[PBEsol] CaTlInPbCl₆ (R3, rhombohedral), on the lattice of CaTlInPbBr6: calculated electronic band gap = 3.33 eV
[BEEF-vdW] CoNiSi₂ (Pmn2₁, orthorhombic): calculated electronic band gap = 0.00 eV
[MS1] TlSbF₆ (R3̄, rhombohedral): calculated electronic band gap = 4.76 eV
[DD-r2SCANH] BaS (Pm3̄m, cubic), at 6 GPa: calculated electronic band gap = 2.59 eV; vs experimental value: BaS (rock salt, Fm-3m) at ambient pressure: band gap 3.78 eV (indirect)
[r2SCAN+rVV10] VMnFeMg (P4₂/mmc, tetragonal) (remark: doubtful): calculated electronic band gap = 0.00 eV
[r2SCAN] Sn₃Ga (Pm3̄m, cubic), on the lattice of Cu3Ga: calculated electronic band gap = 0.00 eV
[HSE06] NaUO3 (Pm-3m): calculated electronic band gap = 3.43 eV
[HSE06] In₂AlP₃ (C2/m, monoclinic): calculated electronic band gap = 0.00 eV